Computed values

A C atom (in C5H12CuNO; bonded to 3 H and C) of the adsorbed product of the step O-H* + Cu(dmap)2 → O-Cu(dmap)* + Hdmap (dmap = 1-dimethylamino-2-propoxo) on α-cristobalite SiO2(101) with 4.9 single silanols per nm² (coverage 0.61 per nm²) was studied in HSE06 ΔSCF on r2SCAN+rVV10 geometries (remark: its lab check passed, but had no case like this; the product may have lower forms), where its core-level C 1s binding energy (from the vacuum level of the adsorbate-free surface, calibrated to one measured line) equals 290.89 eV. tetragonal (P42/nmc) ZrO2 with Al on 6.25% of the cation sites and H on 3.12% of the anion sites (stress-free, one quasi-random Zr30Al2O62H2 cell) was studied in r2SCAN (remark: not checked against measurements), where its shortest edge of the pseudocubic cell equals 5.073 Å, its middle edge of the pseudocubic cell equals 5.074 Å and its longest edge of the pseudocubic cell equals 5.231 Å. Within rev-vdW-DF2, the surface reaction Al(CH3CH(CH2)CH3)(C5H5)(ad) → Al(C5H5)(ad) + CH3CH(CH2)CH3(ad) on Al-terminated NiAl (100) is found to have a Al-C distance in the transition state (breaking bond) of 3.60 Å, a magnitude of the transition state's imaginary frequency (rigid slab) of 56 cm-1, a net Bader charge on the adsorbate in the transition state of -3.32 e and a zero-point correction to the forward barrier of -0.03 eV. The band of the Al-O stretch of O bonded to Al and two Zn (one mode per cell) at the reacting site after the step AlMe2* → AlMe* + Me* (earlier: AlMe3 monomer dissociates at its bond to Me) on pristine amorphous InGaZnO4 (supercell cross-section 1.2 nm²) was studied in r2SCAN+rVV10 (remark: not checked against measurements; one small patch, and a learned potential made the glass; the product may have lower forms), where its infrared intensity (per cell, field normal to the surface) equals 69 km/mol. An O atom (bonded to 2 In and 2 Zn; 3.14 Å from the defect) at an O vacancy (charge 0; the missing O was bonded to 2 In and 2 Zn; nearest metals Zn at 1.7 Å, In at 1.8 Å, In at 2.1 Å, Zn at 2.3 Å and Zn at 3.0 Å) in amorphous In-Zn-O with In:Zn = 1:1 was studied in r2SCAN (remark: not checked against measurements; a learned potential made the glass; with the core hole its sign may differ), where its initial-state O 1s binding-energy shift (relative to its element's mean in the defect-free film) equals -0.05 eV and its initial-state O 1s binding-energy shift (relative to the same atom without the defect) equals 0.03 eV. Within DD-PBE0 on HSE06 geometries, the V_O–Al_Zr complex in HfZrO4 (HZO) (Pc) (polar orthorhombic phase, Hf and Zr in alternate (001) planes, charge 0, spin 1/2, on the O site with 2 Hf and 2 Zr at a mean 2.19 Å, about C1 symmetry, nucleus: O with 2 Hf at 2.14 to 2.23 Å and 2 Zr at 2.16 to 2.24 Å, 2.24 Å from the atom with the most spin) is found to have an isotropic ¹⁷O hyperfine coupling a of -8.10 MHz, an axial ¹⁷O hyperfine coupling b (A∥ = a + 2b) of -3.50 MHz, a quadrupole coupling eQVzz/h of ¹⁷O of -1.28 MHz and a net spin on the atom (in its Voronoi cell) of 0.055 electrons. the reaction AlH(Me-amd)* → Al(Me-amd)* + H* on Al/Cu-terminated η2-CuAl(001) (axes b < c < a) (Me-amd: N,N'-dimethylacetamidinate) was studied in optB88-vdW//rev-vdW-DF2 (remark: the same calculation in rev-vdW-DF2 missed its lab check; the barrier may be too low, as DFT didn't follow the whole path), where its activation barrier from the adsorbed reactant equals 1.51 eV. Within PBEsol, the band of the As-S stretch of S bonded to As and two Ga (one mode per cell) on GaAs(100)-(2×2), ending in As-S pairs (1.3 nm² cell) (remark: not checked against measurements; rough, from few k-points) is found to have an infrared intensity (per cell, summed over both in-plane directions) of 2.5 km/mol.